Simulation summary

According to r2SCAN+rVV10, CH4 adsorbed at the bare (101) facet of anatase-phase TiO2 (adsorbed as the whole molecule, 0.86 per square nanometre) has an adsorbate net charge from Bader analysis of 0.01 e and a vacuum-level change caused by the adsorbate of -0.16 eV. According to rev-vdW-DF2, CH2CNHCH adsorbed on Rh(111) has a q_ads (Bader) of -0.17 e, an adsorbate-induced work function change, one adsorbate per 1.01 nm² of -1.11 eV and a wavenumber of the stiffest harmonic adsorbate mode of 3349 1/cm. According to r2SCAN+rVV10, WF6 adsorbate on a hydroxylated monoclinic HfO2(001) surface with a bridging OH coverage of 7.6 per nm² (adsorbed as the whole molecule, 0.95 per square nanometre) has an adsorbate net charge from Bader analysis of -0.37 e and a vacuum-level change caused by the adsorbate of 1.01 eV. At the r2SCAN+rVV10 level, HfCp(NMe2)3 adsorbed on amorphous SiO2 with 4.1 OH per nm² (adsorbed as the whole molecule, 0.69 per square nanometre) (remark: one small patch, and a learned potential made the glass; the surface is metastable, as it has a lower form; at best metastable, as a reacted form is lower in r2SCAN+rVV10) shows an adsorbate net charge from Bader analysis of 0.19 e and a vacuum-level change caused by the adsorbate of -0.83 eV. According to r2SCAN+rVV10, Al(NMe2)3 adsorbed on hydroxylated monoclinic ZrO2(-111), with 4.5 bridging OH per nm² (adsorbed as the whole molecule, 0.75 per square nanometre) (remark: a bond of the surface opens) has an adsorbate net charge from Bader analysis of 0.21 e and a vacuum-level change caused by the adsorbate of 0.19 eV. According to rev-vdW-DF2, adsorbed CH3C(CH)O on Al/Co-terminated CoAl(110) has a q_ads (Bader) of -1.27 e, an adsorbate-induced work function change, one adsorbate per 0.91 nm² of -0.31 eV and a wavenumber of the stiffest harmonic adsorbate mode of 3040 1/cm. At the r2SCAN+rVV10 level, benzotriazole adsorbed on bare TiN(100) (adsorbed as the whole molecule, 0.86 per square nanometre) (remark: the program warned about an electronic state) shows an adsorbate net charge from Bader analysis of -0.49 e and a change in work function on adsorption (ΔΦ) of -0.28 eV. According to rev-vdW-DF2, CCN/t-WSi2(112) (Si-terminated) has a q_ads (Bader) of -2.38 e, an adsorbate-induced work function change, one adsorbate per 1.24 nm² of 0.23 eV and a wavenumber of the stiffest harmonic adsorbate mode of 1641 1/cm. According to r2SCAN+rVV10, adsorbed O2 on an unsupported WSe2 monolayer (adsorbed as the whole molecule, 0.66 per square nanometre) has an adsorbate net charge from Bader analysis of -0.01 e, a vacuum-level change caused by the adsorbate of -0.01 eV and a modulus of the adsorbate's Hirshfeld-projected spin magnetic moment of 1.99 μ_B. According to r2SCAN+rVV10, OH on AlN(0001) with the top Al atoms 75% NH2- and 25% NH3-covered (adsorbed as the whole molecule, 1.00 per square nanometre) (remark: the slab has an unscreened polarization field) has an adsorbate net charge from Bader analysis of -0.41 e, a vacuum-level change caused by the adsorbate of 0.41 eV and a modulus of the adsorbate's Hirshfeld-projected spin magnetic moment of 0.53 μ_B. At the r2SCAN+rVV10 level, octafluorocyclobutane adsorbed on bare NiSi(010), in the setting Pnma, whose b is the shortest axis (adsorbed as the whole molecule, 0.89 per square nanometre) (remark: the thin slab distorts; the surface is metastable, as it has a lower form; at best metastable, as a reacted form is lower in r2SCAN+rVV10) shows an adsorbate net charge from Bader analysis of -0.08 e and a change in work function on adsorption (ΔΦ) of -0.14 eV. At the rev-vdW-DF2 level, adsorbed C2H5 on Hf/N-terminated HfN(100) (remark: the program warned about an electronic state) shows a q_ads (Bader) of -0.65 e, an adsorbate-induced work function change, one adsorbate per 1.03 nm² of 0.25 eV and a wavenumber of the stiffest harmonic adsorbate mode of 2936 1/cm. According to rev-vdW-DF2, Ti(CH2)(CH3)Cp2 adsorbed on Si-terminated TiSi(210) (axes b < c < a) has a q_ads (Bader) of -0.97 e, an adsorbate-induced work function change, one adsorbate per 1.95 nm² of -0.80 eV and a wavenumber of the stiffest harmonic adsorbate mode of 3158 1/cm. At the rev-vdW-DF2 level, cyclo[C(CCH3)CHCHCHCH] adsorbed on Al/Ni-terminated NiAl(110) shows a q_ads (Bader) of -1.38 e, an adsorbate-induced work function change, one adsorbate per 0.94 nm² of -0.71 eV and a wavenumber of the stiffest harmonic adsorbate mode of 3134 1/cm. According to rev-vdW-DF2, COOH on Co(0001) has a q_ads (Bader) of -0.49 e, an adsorbate-induced work function change, one adsorbate per 0.85 nm² of -0.07 eV and a wavenumber of the stiffest harmonic adsorbate mode of 3560 1/cm. According to rev-vdW-DF2, RuI on the Al-terminated (100) surface of RuAl has a q_ads (Bader) of -2.22 e, an adsorbate-induced work function change, one adsorbate per 1.07 nm² of 1.41 eV and a wavenumber of the stiffest harmonic adsorbate mode of 268 1/cm. According to rev-vdW-DF2, MoCl5 adsorbed on Mo(110) with an Cl precoverage of 8.0 nm⁻² (1.12 nm² surface supercell) (remark: the layer rearranges into a higher form than its reference, and a lower one may exist; an adsorbed state may be short-lived) has a q_ads (Bader) of -0.67 e, a ΔΦ_ads of 0.88 eV and a wavenumber of the stiffest harmonic adsorbate mode of 408 1/cm. According to r2SCAN+rVV10, WF6 adsorbed on bare InP(110) (coverage 0.68 per nm², intact) has an adsorbate net charge from Bader analysis of -0.54 e and a vacuum-level change caused by the adsorbate of 0.41 eV. According to r2SCAN+rVV10, the β-Si3N4(0001) surface bearing 6.0 NH2 and 6.0 NH per nm², with adsorbed SiF4 (adsorbed as the whole molecule, 0.67 per square nanometre) has an adsorbate net charge from Bader analysis of -0.11 e and a vacuum-level change caused by the adsorbate of 1.15 eV. At the r2SCAN+rVV10 level, AlMe2(OiPr) adsorbed on bare CoSi2(111), ending in a Si-Co-Si trilayer (adsorbed as the whole molecule, 0.91 per square nanometre) (remark: at best metastable, as a reacted form is lower in r2SCAN+rVV10) shows an adsorbate net charge from Bader analysis of -0.12 e and a change in work function on adsorption (ΔΦ) of -0.66 eV. According to rev-vdW-DF2, Ti(cyclo[CCHCHCHCHCH]) adsorbed on Al-terminated Al3Ti(110) has a q_ads (Bader) of -0.29 e, an adsorbate-induced work function change, one adsorbate per 1.4 nm² of -0.35 eV and a wavenumber of the stiffest harmonic adsorbate mode of 3115 1/cm. According to rev-vdW-DF2, CCCHCH(O)O on W(110) has a q_ads (Bader) of -2.70 e, an adsorbate-induced work function change, one adsorbate per 1.14 nm² of -0.35 eV and a wavenumber of the stiffest harmonic adsorbate mode of 3042 1/cm. According to rev-vdW-DF2, CH3C(CH)CH3 adsorbed on Si-terminated hexagonal MoSi2(10-11) has a q_ads (Bader) of -0.73 e, an adsorbate-induced work function change, one adsorbate per 1.07 nm² of -0.77 eV and a wavenumber of the stiffest harmonic adsorbate mode of 3028 1/cm. According to rev-vdW-DF2, SiHCH3 adspecies on the Si-terminated (011) surface of IrSi (cell axes b < a < c) has a q_ads (Bader) of 0.78 e, an adsorbate-induced work function change, one adsorbate per 1.57 nm² of -0.22 eV and a wavenumber of the stiffest harmonic adsorbate mode of 3017 1/cm.